Computed values

HSE06 predicts that a neutral N vacancy in SnN2 (Pa-3) (24-atom cell) (remark: doubtful: a missing or small moment may come from starting with too little spin, or none) has a calculated largest gap near EF of 0.837 eV, a calculated occupied-unoccupied gap of 0.000 eV, a cell spin magnetic moment of 0.000 Bohr magnetons and a maximum atom-resolved spin moment of 0.000 Bohr magnetons. PET-OMAD-S (machine-learned potential) gives Zr5Ru(110) surface (#123) (6.9 Å slab) a surface energy σ of 1.6 J/m^2. HSE06 predicts that a Mg dopant on a Hf site (MgHf) in Hf2S (#194) (1 out of 16) has an energy of substitution of 0.6 eV. HISS gives Ba5Ga2Bi5 (#12) a calculated band gap of 0.0 eV. MACE-MPA-0 (machine-learned potential) predicts that La5PbSiO12 (#5) (remark: doubtful: the cell and its end members may not have kept one structure) has a mixing energy relative to La5Pb2O12 and La5Si2O12 in the C2/m structure of -6.808 meV/atom. HSE03 predicts that Sc3MoN4 (#13) has a density of states within about 0.4 eV of the Fermi energy of 0.134 states/eV per atom. PBEsol gives CsRb3C4O4 (#38) (remark: doubtful: the cell and its end members may not have kept one structure) a mixing energy relative to CsCO and RbCO in the I4/mmm structure of 6.369 meV/atom. vdW-DF2 gives the neutral Mg vacancy (VMg) in Ca3MgAg2 (#123) (24-atom simulation cell) a density of states within about 0.4 eV of the Fermi energy of 0.743 states/eV per atom. GAM predicts that Sb4O7 (#2) has a direction-averaged hole mass mh (harmonic mean) of 1.802 m_0. PBEsol predicts that In2Se (#11) has a compression modulus of 39 GPa. r2SCAN gives neutral F in an interstitial position (F_i) in B2O3-I (45-atom simulation cell) a maximum host-atom displacement Δr_max of 0.724 Å. PBEsol predicts that the neutral In vacancy (VIn) (next to 3 In and 2 Zn) in BaZnIn6 (#123) (32-atom simulation cell) has a density of states within about 0.4 eV of the Fermi energy of 0.327 states/eV per atom. r2SCAN predicts that the neutral Zn vacancy (VZn) (next to 2 Mg, 1 Ni and 9 Zn) in MgNiZn11 (#2) (relative to the pure elements, supercell of 26 atoms) has a formation enthalpy of 0.4 eV. r2SCAN gives BeAg2GeS4 (#82) a cell length a of 5.669 Å and a lattice parameter c of 9.837 Å. PBEsol gives a Ni dopant on a Rh site (NiRh) in a sheet of RhAlCl6 (1 out of 4) a cell spin magnetic moment of 1 Bohr magnetons and a maximum atom-resolved spin moment of 0.812 Bohr magnetons. r²SCAN+rVV10 gives neutral Cd on the Sn site (CdSn) in PbCdSn2Se4 (#47) (relative to the pure elements, supercell of 32 atoms) a formation enthalpy of -0.4 eV.